When unstrained TiB (Pnma) is measured, the band gap is 0 eV (a metal, no gap). PBEsol+DMFT gives FeB-type TiB (ε_biax = +2.4% in the (010) plane) a computed band gap of 0.00 eV.

DFT (r2SCAN) gives BaZn2Si2O7 (Cmcm) an electron effective mass of 0.42 m_e.